Na2MgPuTe4 in P2/m by r2SCAN+rVV10 -> effective mass of holes at 7° to the bc-plane normal 1.1 m_e, hole eff. mass (7° from c) 2.3 m_e, b-axis hole mass mh,b 4.7 m_e
CaSr2As2 in No. 72 by r2SCAN+rVV10 -> b-axis hole mass mh,b 0.40 m_e, hole effective mass along the c axis 0.57 m_e, a-axis hole mass mh,a 5.5 m_e
ZrCaRb2Se4 in No. 10 by r2SCAN+rVV10 -> b-axis hole mass mh,b 0.27 m_e, valence-band hole effective mass at an angle of 2° to a 0.90 m_e, effective mass of holes at 2° to the ab-plane normal 3.0 m_e
FeMnCuO4 in No. 91 by r2SCAN+U -> hole eff. mass (ab plane) 2.2 m_e, hole effective mass along the c axis 1.9 m_e
α-BiB3O6 in No. 5 by DFT (r2SCAN) -> valence-band hole effective mass at an angle of 3° to a 1.4 m_e, b-axis hole mass mh,b 2.0 m_e, effective mass of holes at 3° to the ab-plane normal 23 m_e
Cu2AcKH6 in No. 15 by DFT (r2SCAN) -> hole eff. mass (9° from c) 0.75 m_e, b-axis hole mass mh,b 1.1 m_e, effective mass of holes at 9° to the bc-plane normal 1.6 m_e
Ca3Al3N5 in P-1 by DFT (r2SCAN) -> mh* at 6° from [1−10] 1.3 m_e, hole eff. mass (13° from c) 3.6 m_e, mh* at 19° from [111] 7.2 m_e
Zr2CuLi3S6 in No. 12 by DFT (r2SCAN) -> effective mass of holes at 14° to the bc-plane normal 0.74 m_e, b-axis hole mass mh,b 0.77 m_e, hole eff. mass (14° from c) 1.5 m_e